DFT results

According to HSE, the Zr_Y defect in C-type Y2O3 (on the 8a site with 6 O neighbours at a mean 2.28 Å) (remark: less sure for a partly filled d or f shell; a lower state may be missing; the host's gap may be too narrow; this method missed its lab check) has a (+1/0) donor level above the valence band of 5.05 eV and a (+1/0) donor level below the conduction band of 0.61 eV. At the r2SCAN with HSE06 band edges level, the Mn_i defect in polar orthorhombic ZrO2 (remark: a lower state may be missing; less sure for a partly filled d or f shell; the carriers may be the host's own; a charge may not be stable; the host's gap may be too narrow) shows a (−2/−3) triple acceptor level above the valence band of 5.19 eV and a (−2/−3) triple acceptor level below the conduction band of 0.31 eV. At the HSE level, the Cr_Ga defect in InGaZnO4 (space group P2/m, No. 10) (with its cations ordered, in its lowest form at each charge) (remark: not checked against measurements) shows a (+1/0) donor level above the valence band of 2.01 eV, a pressure coefficient of the energy separation from the VBM up to the (+1/0) level of 0 meV/GPa and a pressure coefficient of the energy separation from the (+1/0) level up to the CBM of 23 meV/GPa. According to r2SCAN with HSE06 band edges, the W_Ca defect in cubic CaF2 (remark: spin-orbit coupling matters here, and is left out; less sure for a partly filled d or f shell; an unsure finite-size correction; the host's gap may be too narrow) has a (+3/+2) triple donor level above the valence band of 3.01 eV and a (+3/+2) triple donor level below the conduction band of 6.44 eV. According to DD-r2SCAN, N_O-Al_Hf in o-HfO2 (space group Pca2_1, No. 29) (in its lowest form at each charge) (remark: not checked against measurements) has a (+1/−1) transition level above the valence band of 2.72 eV, a pressure coefficient of the energy separation from the VBM up to the (+1/-1) level of -7 meV/GPa and a pressure coefficient of the energy separation from the (+1/-1) level up to the CBM of 18 meV/GPa. According to HSE, V_Si-Al_Si in diamond cubic Si (net spin 0 μB at charge +1 and 1 μB at charge 0) has a (+1/0) donor level above the valence band of 0.22 eV and a (+1/0) donor level below the conduction band of 0.91 eV. At the dielectric-dependent range-separated hybrid r2SCAN level, Mn_W with adjacent adsorbed H in monolayer 2H-WS2 without substrate (remark: such values missed their lab check) shows a (−1/−2) double acceptor level above the valence band of 3.19 eV, a (−1/−2) double acceptor level below the conduction band of -0.26 eV and an ε(-1/-2) vs. vacuum of -3.24 eV. At the r2SCAN+rVV10 level, N adatom, S side, on free-standing monolayer Janus 2H-MoSSe (remark: the same atoms are lower as another defect; such values missed their lab check) shows a (+1/0) donor level above the valence band of 0.51 eV, a (+1/0) donor level below the conduction band of 1.16 eV, an ε(+1/0) vs. vacuum of -5.37 eV, a (0/−1) acceptor level above the valence band of 1.34 eV, a (0/−1) acceptor level below the conduction band of 0.33 eV and an ε(0/-1) vs. vacuum of -4.54 eV. According to HSE, a 4% biaxially stretched free-standing 2H-MoS2 monolayer containing one sulfur monovacancy (remark: the carrier is lower when delocalised; such values missed their lab check) has a (+1/0) donor level above the valence band of -0.34 eV, a (+1/0) donor level below the conduction band of 1.63 eV and an ε(+1/0) vs. vacuum of -6.50 eV. According to DD-r2SCAN, the N_Al defect in wurtzite AlN (in its lowest form at each charge) (remark: not checked against measurements) has a (+1/0) donor level above the valence band of 2.73 eV, a pressure coefficient of the energy separation from the VBM up to the (+1/0) level of -2 meV/GPa and a pressure coefficient of the energy separation from the (+1/0) level up to the CBM of 46 meV/GPa. According to HSE, F on C's site in 4H-SiC (space group P63mc) (in its lowest form at each charge) (remark: its two charges lie on unlike sites or axes; not checked against measurements) has a (+3/+1) transition level above the valence band of 1.06 eV, a pressure coefficient of the energy separation from the VBM up to the (+3/+1) level of -1 meV/GPa and a pressure coefficient of the energy separation from the (+3/+1) level up to the CBM of 3 meV/GPa. At the r2SCAN with HSE06 band edges level, interstitial Mn in beta-Si3N4 (space group P63/m) (remark: a lower state may be missing; less sure for a partly filled d or f shell; the host's gap may be too narrow) shows a (+2/+1) double donor level above the valence band of 2.79 eV, a (+2/+1) double donor level below the conduction band of 2.98 eV, a (+1/0) donor level above the valence band of 4.29 eV, a (+1/0) donor level below the conduction band of 1.48 eV, a (0/−2) transition level above the valence band of 5.08 eV and a (0/−2) transition level below the conduction band of 0.69 eV. At the r2SCAN+rVV10 + spin-orbit coupling level, a vacancy of P beside a vacancy of P in the same plane in free-standing monolayer phosphorene (remark: such values missed their lab check) shows a (0/−1) acceptor level above the valence band of 1.40 eV, a (0/−1) acceptor level below the conduction band of -0.37 eV and an ε(0/-1) vs. vacuum of -3.80 eV. According to r2SCAN+rVV10 + spin-orbit coupling, Bi_Sn in free-standing monolayer 1T-SnSe2 (remark: such values missed their lab check) has a (+2/+1) double donor level above the valence band of -0.75 eV, a (+2/+1) double donor level below the conduction band of 1.83 eV, an ε(+2/+1) vs. vacuum of -7.05 eV, a (+1/0) donor level above the valence band of -0.02 eV, a (+1/0) donor level below the conduction band of 1.09 eV and an ε(+1/0) vs. vacuum of -6.31 eV. At the r2SCAN+rVV10 with HSE06 band edges level, the F_i defect in alpha-As2Se3 (remark: a lower state may be missing) shows a (+1/−1) transition level above the valence band of 0.65 eV and a (+1/−1) transition level below the conduction band of 1.35 eV. According to r2SCAN with HSE06 band edges + a polaron self-interaction correction, the Zn_Ti defect in tetragonal BaTiO3 (space group P4mm, No. 99) (remark: the perfect host is probably unstable at 0 K; a charge may not be stable; the host's gap is unsure; the carriers probably lie mostly on the host's atoms) has a (−1/−2) double acceptor level above the valence band of 0.37 eV and a (−1/−2) double acceptor level below the conduction band of 2.94 eV.